First-principles data

With r²SCAN+D3(BJ), we obtain for Ta2NbS6 (space group P-31m) a volume of 19.3 Å³/atom.
Calculations on VNi2Ge (space group P21/m) with BEEF-vdW yield a density of states within about 0.2 eV of the Fermi level of 0.770 states/eV per atom.
Calculations on trigonal CaMn2Sb2 (space group No. 164) with HSE06 (remark: not the ground state) yield a theoretical band gap of 0.00 eV.
With PET-OMat-S (machine-learned potential), we obtain for cubic NiLu2S4 (space group No. 227) (remark: not the ground state) a shear modulus (Hill average) of 15.53 GPa, a Young's modulus (Hill average) of 43.08 GPa, an elastic constant C11 of 87.92 GPa, an elastic constant C12 of 51.01 GPa, an elastic constant C44 of 13.84 GPa and a Poisson's ratio (Hill average) of 0.387.
Calculations on monoclinic ordered MoSe0.75Te1.25 (space group No. 8) with HSE06 yield a theoretical smallest direct gap of 1.330 eV.
Calculations on orthorhombic MoSi3C4 (space group No. 25) (Pm order) with r2SCAN yield a volume of 11.0 Å³/atom.
With HSE06+D3(BJ), we obtain for triclinic C20H17N3O3 (space group No. 1) (at 1.5 GPa) a theoretical smallest direct gap of 4.081 eV.
Calculations on trigonal Fe2Pd (space group No. 164) (on the lattice of Fe2Ni) with PBEsol yield a mean distance to the nearest neighbour of 2.392 Å and a mean distance from the Pd site to its 14 nearest neighbours of 2.594 Å.
Calculations on rhombohedral Zn3In2Se6 (space group No. 146) with MACE-MPA-0 (machine-learned potential) yield an elastic constant C44 of 14.12 GPa, a Poisson's ratio (Hill average) of 0.297, a longitudinal speed of sound in a polycrystal of 3.538 km/s, a transverse speed of sound in a polycrystal of 1.902 km/s and an elastic Debye temperature of 211.3 K.
With SevenNet-l3i5 (machine-learned potential), we obtain for Hg4ZnSe4Te (space group Imm2) (+2% biaxial strain in the (001) plane) an energy relative to the unstrained cell of 2.804 meV/atom and a mean in-plane stress, positive in tension of 0.733 GPa.
With rSCAN, we obtain for rhombohedral Pb4SnSe2Te3 (space group No. 160) a theoretical band gap of 0.58 eV.
Calculations on Hf4GaO8 (space group F-43m) (-1.5% biaxial strain in the (001) plane) with CHGNet 0.3.0 (machine-learned potential) yield a volume of 15.3 Å³/atom.
Calculations on tetragonal ordered Sc4FeIn0.5Ga2.5 (space group No. 139) with PET-OMat-S (machine-learned potential) yield a formation energy of -0.47 eV/atom.
With r²SCAN+rVV10, we obtain for tetragonal Ag8Cd (space group No. 139) a density of states within about 0.2 eV of the Fermi level of 0.280 states/eV per atom.
With r2SCAN, we obtain for rhombohedral Au6Al (space group No. 148) (at 5 GPa) a change in volume of -3.796 %.
Calculations on orthorhombic In2Ga3AlAs6 (space group No. 21) (-1.5% biaxial strain in the (001) plane) with GW (G0W0 from HSE06) yield a theoretical band gap of 1.38 eV.
Calculations on cubic PdSe2 (space group No. 205) with BEEF-vdW yield a shear modulus (Hill average) of 14.03 GPa, a Young's modulus (Hill average) of 39.55 GPa, an elastic constant C11 of 82.18 GPa, an elastic constant C12 of 68.57 GPa, an elastic constant C44 of 22.68 GPa and a Poisson's ratio (Hill average) of 0.410.
Calculations on Cs2AgBiBr6 (space group Fm-3m) (+2.4% biaxial strain in the (001) plane) with HSE06@PBE yield a theoretical band gap of 1.95 eV. Measurements on unstrained Cs2AgBiBr6 (double perovskite, Fm-3m) find a band gap of 1.9 eV.
Calculations on TiFe2Ga (space group P4/mmm) with BEEF-vdW yield a density of states within about 0.2 eV of the Fermi level of 0.922 states/eV per atom, a mean Fermi velocity of 2.175 10⁵ m/s, a spin polarisation near the Fermi level of -63.30 %, a largest spin moment on one atom of 0.533 μB, a magnetocrystalline anisotropy (positive for an easy axis) of -0.001 meV/atom and a magnetocrystalline anisotropy per volume (positive for an easy axis) of -0.015 MJ/m³.
Calculations on L12 FePd3 (no spin) with MS1 yield a volume of 13.6 Å³/atom.
Calculations on monoclinic TaV3Co4Ge4 (space group No. 6) with LDA yield a density of states within about 0.4 eV of the Fermi level of 0.838 states/eV per atom.
Calculations on orthorhombic Hf3NiC (space group No. 63) with PET-OMAD-S (machine-learned potential) yield a bulk modulus of 154 GPa.
With r2SCAN, we obtain for Ga2AlB2As5 (space group R3m) (R3m order with 20% unlike pairs) a volume of 19.1 Å³/atom.
With rSCAN, we obtain for monoclinic ZnGeO3 (space group No. 11) a mean electron effective mass of 0.32 m_e.